First-principles data

Tc6C2N [P-62m]
functional: DFT (r2SCAN)
calculated bandgap energy: 0.00 eV

zinc-blende Ge0.5Si0.5
functional: evGW0
calculated bandgap energy: 1.30 eV
lab value: Ge0.5Si0.5 (alloy, amorphous): optical gap = 1.45 eV (film, hydrogenated a-Si,Ge:H, about 50 at.% Ge, glow discharge, Tauc plot)

HgZn3Si21P3 [P-3m1]
functional: r2SCAN+rVV10
calculated bandgap energy: 0.15 eV

YHf6N9 [R-3]
functional: r2SCANh
calculated bandgap energy: 2.61 eV

langbeinite-type Cs2Mg2Mo3O12
functional: hybrid DFT (HSE06)
calculated bandgap energy: 5.82 eV

Ba7Fe8PdAs16O44 [Pm]
functional: r2SCAN+U
calculated bandgap energy: 2.02 eV

TiNiPt2 [P4/mmm]
functional: DFT (r2SCAN)
calculated bandgap energy: 0.00 eV

CsNa2BO3 [Pmmn]
functional: DFT (r2SCAN)
calculated bandgap energy: 4.26 eV

AlBr [F-43m]
functional: DD-r2SCANH with spin-orbit coupling
calculated bandgap energy: 2.70 eV

ScNi4As2 [P42/mnm]
functional: DFT (r2SCAN)
calculated bandgap energy: 0.00 eV

Ba2Si3O8 [P21]
functional: hybrid DFT (HSE06)
calculated bandgap energy: 6.28 eV

Gd3TiO6 [Ia-3]
functional: DFT (r2SCAN)
calculated bandgap energy: 0.61 eV

KNbN2 [P41212]
functional: hybrid DFT (HSE06)
calculated bandgap energy: 2.67 eV

Cd3InSbTe3 [R3m]
functional: r2SCAN+rVV10
calculated bandgap energy: 0.65 eV

Ga3AlTa2Sb2O16 [P2]
functional: hybrid DFT (HSE06)
calculated bandgap energy: 4.38 eV

Al2GeSe [I-42d]
functional: HSE06+D3
calculated bandgap energy: 1.74 eV

HfCuSi [Pnma]
functional: DFT (r2SCAN)
calculated bandgap energy: 0.00 eV

V2WRu [Fm-3m]
functional: DFT-PBEsol
calculated bandgap energy: 0.00 eV

Gd8Hf8O27 [P-4m2]
functional: hybrid DFT (HSE06)
calculated bandgap energy: 1.50 eV

ZnNi3O4 [Pm-3m]
functional: r2SCAN+U
calculated bandgap energy: 2.45 eV

BaZnH4 [Pnma]
functional: G0W0 with spin-orbit coupling
calculated bandgap energy: 4.94 eV

La3AlTe6 [Cmc21]
functional: DFT (r2SCAN)
calculated bandgap energy: 1.57 eV

ZrTa8Ni18 [I4/mmm]
functional: DFT (r2SCAN)
calculated bandgap energy: 0.00 eV

K11CuSi12O12N12 [P1]
functional: hybrid DFT (HSE06)
calculated bandgap energy: 4.53 eV

NiCu8Sn3 [Cmcm]
functional: DFT (r2SCAN)
calculated bandgap energy: 0.00 eV

CaSc2HfTe6 [C2/m]
functional: hybrid DFT (HSE06)
calculated bandgap energy: 0.98 eV

Cu3ZnRuIr3Te16 [R-3]
functional: r2SCAN+rVV10
calculated bandgap energy: 0.00 eV

orthorhombic perovskite ScAlO3
functional: DFT (r2SCAN)
calculated bandgap energy: 5.19 eV

NbMnCo3Si [R3m]
functional: DFT (r2SCAN)
calculated bandgap energy: 0.00 eV

CoSiN2 [I-42d]
functional: hybrid DFT (HSE06)
calculated bandgap energy: 3.12 eV

YBi2CuO4Cl2 [I-4m2]
functional: hybrid DFT (HSE06)
calculated bandgap energy: 2.09 eV

Cs2RbLuH6 [I4/m]
functional: hybrid DFT (HSE06)
calculated bandgap energy: 3.97 eV